Calculated properties

Q: What does HSE06 ΔSCF on r2SCAN geometries give for a complex of an yttrium dopant on a hafnium site and a copper interstitial in monoclinic HfO2 (#14) (charge 0, atom: O with 1 Cu at 1.96 Å, 2 Hf at 2.11 to 2.12 Å and 1 Y at 2.32 Å, 2.0 Å from the defect) (remark: such values missed their lab check)?
A: The core-level O 1s binding-energy shift (relative to the same site in the perfect crystal) is 0.10 eV and the core-level O 1s binding-energy shift (relative to the mean over O's sites in the perfect crystal) is -0.16 eV.

Task: estimate the PBEsol ΔSCF on r2SCAN+rVV10 geometries result for an O atom (in HIOSb; bonded to H and Sb; accepting an H bond from O, donating an H bond to O) of the adsorbed product of the step O-SbI2* + H2O → O-SbI(OH)* + HI (earlier: SbI3 binds at O-H and loses I as HI) on hydroxylated α-cristobalite SiO2(101) (single silanols, 4.9 OH/nm²) (coverage 0.61 per nm²) (remark: its lab check passed, but had no case like this; the product may have lower forms; less sure, as electrons probably drifted into a level that the hole pulls down).
Answer: core-level O 1s binding energy (from the vacuum level of the adsorbate-free surface, calibrated to one measured line) 537.75 eV and core-level O 1s binding-energy shift (relative to the substrate's own line) -0.19 eV

Task: estimate the CCSD(T) with a fixed core hole on r2SCAN+rVV10 geometries result for a C atom (bonded to 3 H and C) of gaseous butanethiol (BuSH) (isolated molecule).
Answer: core-level C 1s binding-energy shift (relative to C bonded to 4 H in gaseous CH4) -0.20 eV

Task: estimate the DD-r2SCAN result for a complex of a scandium dopant on an aluminum site and a hydrogen interstitial in 2H-AlN (net spin 0 μB at charge +1 and 1 μB at charge 0, in a metastable form at charge +1) (remark: one charge is never the lowest (negative U)).
Answer: transition level above valence band (+1/0) 4.30 eV and transition level below conduction band (+1/0) 2.35 eV

Q: What does RPBE on rescaled r2SCAN geometries give for He bound to the C vacancy in TiC (#225) (He next to 6 Ti and 12 C) (remark: not checked against measurements)?
A: The binding energy of interstitial He to the vacancy (positive if they attract, without zero-point energy) is 2.54 eV and the binding energy of interstitial He to the vacancy (positive if they attract, with zero-point energy from r2SCAN) is 2.56 eV.

Q: What does rev-vdW-DF2 give for HCOOH on Cl-precovered Ru(0001) (5.9 Cl/nm²) (1.02 nm² cell)?
A: The shortest bond from adsorbate O to surface Ru is 2.16 Å, the longest O-C bond length within the adsorbate is 1.31 Å, the C-H bond length within the adsorbate is 1.10 Å and the O-H bond length within the adsorbate is 1.01 Å.

Task: estimate the r2SCAN on HSE06 geometries result for a complex of a silicon dopant on an aluminum site and interstitial oxygen in sapphire (Al2O3) (charge 0, spin 1/2, about C1 symmetry, nucleus: Al with 7 O at 1.87 to 2.15 Å, 1.87 Å from the atom with the most spin) (remark: this charge is never the stable one; the isotropic part lacks core polarization).
Answer: isotropic ²⁷Al hyperfine coupling a -26.4 MHz and axial ²⁷Al hyperfine coupling b (A∥ = a + 2b) 0.79 MHz

Q: What does RPBE//rev-vdW-DF2 give for C6H6 adsorbed on the Rh (100) facet (remark: the same calculation in rev-vdW-DF2 missed its lab check on binding energies)?
A: The harmonic free energy of adsorption at 10 Pa (200 °C) is 0.03 eV, the harmonic free energy of adsorption at 10 Pa (300 °C) is 0.28 eV and the harmonic free energy of adsorption at 10 Pa (400 °C) is 0.54 eV.

Task: estimate the r2SCAN molecular dynamics result for one impact of a neutral 25 eV He atom on restructured amorphous Si3N4 with fluorine and NH (incident along the normal, aimed at a point 0.1 Å from the highest Si atom, on a line that passes 0.69 Å from F 0.6 Å above the top and 0.10 Å from Si 0.8 Å below the top, slab at 0 K, depths below the host's highest atom, negative above it) (remark: one trajectory, not a mean; a learned potential made the glass).
Answer: depth of the projectile (at 0.4 fs) -3.37 Å, depth of the projectile (at 2.2 fs) -2.72 Å, depth of the projectile (at 4.1 fs) -2.07 Å, depth of the projectile (at 6.1 fs) -1.43 Å, depth of the projectile (at 7.1 fs) -1.19 Å and depth of the projectile (at 8.7 fs) -0.91 Å